{"compound": "Cl on O's site in amorphous InGaZnO4", "system": "charge -1, as a chloride ion, with two electrons trapped near it, with Cl bonded to Zn at 2.23 Å, Zn at 2.49 Å, Zn at 2.50 Å", "method": "r²SCAN", "remark": "a learned potential made the glass; in a larger cell the conduction band may take its electrons", "maximum harmonic wavenumber ν̃_max of the defect atoms, host held fixed [1/cm]": 268, "atoms-in-molecules (AIM) charge on that chlorine atom [e]": -0.63}